DFT results

With r²SCAN, we obtain for the N interstitial in HfZrO4 (hafnium zirconate) (Pc, monoclinic) (net spin 1 μB at charge 0 and 0 μB at charge -1) a generalised configuration coordinate offset ΔQ between the 0 and -1 charge states of 5.22 amu^½ Å and a maximum displacement of any atom between the q = 0 and q = -1 geometries of 0.66 angstrom. With RPBE on r2SCAN geometries, we obtain for Ir diffusion by exchange with a vacancy in hexagonal MoC (molybdenum monocarbide) (P-6m2, hexagonal) (on C's site, paired with a vacancy of C, rich limits set by the pure elements or spontaneous vacancies, ignoring other compounds) (remark: the same calculation in r2SCAN missed its lab check; may not be converged with the cell's size; an upper bound; diffusion in real samples may be far faster) a Q with thermal equilibrium vacancies (Mo-rich limit) of 3.31 eV and a Q with thermal equilibrium vacancies (C-rich limit) of 3.68 eV. Calculations on HCl-adsorbed bixbyite In2O3(111) (10.1 HCl/nm², initially bare) (1.78 nm² cell) with r2SCAN+rVV10 (remark: a rebuilt layer, which a real surface needn't reach) yield a Bader charge before modification (mean), lifted surface O bonded to 1 added H of -1.28 e, a mean Bader charge after the modification, lifted surface O bonded to 1 H of the added atoms of -1.27 e, a mean intact O–In back-bond length prior to modification for a raised surface O atom that binds 1 added H of 2.222 angstrom and an average post-modification O–In bond distance over the unbroken backbonds of lifted surface O coordinated to 1 added H of 2.116 angstrom. With rev-vdW-DF2, we obtain for the reaction Ti(CH3)2(Cp)* → Ti(CH3)2* + (Cp)* on Si/Ti-terminated C54-TiSi2(131) (axes a < b < c) (remark: this method missed its lab check; a much lower path may exist; DFT didn't follow the whole path) an Ea from the adsorbed reactant of 1.39 eV. With HSE, we obtain for interstitial H near the interface of HfO2 on Si(001) (0.6 Å into the amorphous HfO2 from interface 2, the lower (001) face of Si against HfO2, bonded to 1 O at charge +1, bonded to 1 Si at charge -1) (remark: one site in one model) a net spin magnetic moment in charge state -1 of 0.00 μ_B, a shortest bond distance from the H atom, to a neighbouring Si, charge state -1 of 1.494 angstrom and an IAO-based partial atomic charge on H at total charge -1 of -0.09 e. With r2SCAN on r2SCAN+rVV10 geometries, we obtain for a surface O atom (bonded to H and Zn, and to Al of the adsorbate; donating an H bond to O; level with the adsorbate-free surface's top heavy atom) beside the adsorbed product of the step O-H* + AlMe2(OiPr) → O-AlMe(OiPr)* + CH4 on hydroxylated ZnO(10-10) surface of wurtzite with 3.0 terminal OH, 3.0 bridging OH and 3.0 H2O molecules per nm² (coverage 0.75 per nm²) (remark: the product may have lower forms) a Bader effective charge of oxygen in the ground state of -1.44 e and an O Bader charge (core-hole state, incl. hole charge) of -0.88 e. With PBE0-D3(BJ)//ωB97X-D3(BJ), we obtain for the gas-phase abstraction Mo((CH3)3CN)2Cl2 + CH3 → Mo((CH3)3CN)2Cl + CH3Cl (remark: the same calculation in ωB97M-V missed its lab check on activation energies) an activation enthalpy at 298 K relative to the separated reactants on the doublet surface of 71.7 kJ mol⁻¹. With r²SCAN, we obtain for AlSb:Cd (F-43m, N_Cd = 5.4×10²⁰ cm⁻³, 3.12% of Al sites) (periodic array of neutral dopants, at the undoped r2SCAN+rVV10 lattice, no spin-orbit coupling) (remark: not checked against measurements) a valence band edge shift due to doping (lowest split component) of -0.553 eV, a spectral weight in the lowest-energy level arising from valence band edge splitting of 7 %, a ΔE on doping of the 2nd-lowest split VBM level of 0.106 eV and a weight of the second-lowest split VBM level in the spectral function of 91 %. Calculations on an ordered monolayer of the carboxylic acid C12H22O2 (R-COOH → RCOO* + ½ H2, R = undec-10-enyl) on unmodified RuAl (110) surface (3.99 molecules per nm², 1 per cell) with r2SCAN+rVV10 on rev-vdW-DF2 geometries (remark: this kind of calculation missed its lab check; r2SCAN+rVV10's magnetism here may be an artefact; such changes were mostly too negative) yield a work function change upon coating of -1.20 eV. With r2SCAN on HSE06 geometries, we obtain for a pair made of Zn incorporated on the Ga sublattice and Mn incorporated on the Ga sublattice in GaN (gallium mononitride) (charge 0, spin 3/2, about Cs symmetry, nucleus: N with 1 Mn at 1.81 Å, 2 Ga at 1.97 Å and 1 Zn at 2.13 Å, 1.81 Å from the atom with the most spin) a ¹⁴N NQCC of 1.15 MHz and a site spin magnetisation (Voronoi-cell integration) of -0.061 electrons. With HSE, we obtain for a pair made of Si incorporated on the In sublattice and O incorporated on the P sublattice in InP (indium monophosphide) (in its lowest form at each charge) an E_f(strained) − E_f(unstrained) for q = +2 at EF = E_VBM, hydrostatic ΔV/V0 = -1.5% of -78 meV, an E_f(strained) − E_f(unstrained) for q = +2 at EF = E_VBM, hydrostatic ΔV/V0 = +1.5% of 64 meV, a formation energy relative to the unstrained crystal at -2% biaxial strain in the (001) plane, most stable orientation, defect charge +2, Fermi energy at the valence band edge of -99 meV, a formation energy relative to the unstrained crystal at +2% biaxial strain in the (001) plane, most stable orientation, defect charge +2, Fermi energy at the valence band edge of 249 meV, a change in defect formation energy at -1% strain under uniaxial stress along [110] for charge state +2, most favorable orientation, Fermi level at the VBM of 10 meV and a change in defect formation energy at +1% strain under uniaxial stress along [110] for charge state +2, most favorable orientation, Fermi level at the VBM of 47 meV. With r²SCAN, we obtain for Pt interstitial in a-HfO2 (charge 0, mean over cells) (remark: a learned potential made the glass) a Bader charge on the platinum (Pt) atom at the migration transition state of -0.06 e, a net spin moment at the migration saddle point of 0.0 μ_B, a shortest interatomic distance to Pt at the migration transition state of 2.01 angstrom and a strain energy of the glass at the transition state of migration of 2.15 eV.